DFT results

As substituting for S (next to 1 Mo and 2 Nb) in Nb2MoVS8 [Pmm2] (12.5% As) was studied in HSE06+D3(BJ) (remark: doubtful: the cells may be in different spin or electronic states, so their differences needn't come from the stated change), where its net magnetic moment of the simulation cell (spin only) equals 1.334 Bohr magnetons.